VSe5 [#63]
functional: r2SCAN+rVV10
energy barrier for interlayer sliding: 3.34 meV Å⁻²
barrier height for layer gliding (at the higher-barrier gap where there are two): 3.34 meV Å⁻²

Bi2TeSe2 [R3m]
functional: optB86b-vdW
energy barrier for interlayer sliding: 3.70 meV Å⁻²
barrier height for layer gliding (at the higher-barrier gap where there are two): 3.70 meV Å⁻²